{"compound": "NbV₂Au₃ intermetallic", "space_group": "P4/mmm", "method": "rVV10", "formation energy [eV atom⁻¹]": 0.06}